When an inhibitor layer of 1-hexyne (bound by BuCCH + OH* → C6H9* + H2O) on a-HfO2 (6.7 OH/nm²) (1.19 nm² supercell, coverage of 0.8 molecules/nm²) is calculated with r²SCAN+rVV10 (remark: one patch of a glass that a learned potential made), the vdW surface coverage fraction is 0.28, the maximum pinhole diameter is 7.8 Å and the mean height of the topmost atoms of the molecules above the surface is 3.4 Å.